Computed values

Calculations on CuAgAs₂S₂ (Pmn2₁) with PET-OMAD-S (machine-learned potential) yield a volume of 20.7 Å^3/atom.
Calculations on GaInN₂ (P3m1) with PET-OMat-S+D3(BJ) (machine-learned potential) yield a volume of 13.6 Å^3/atom.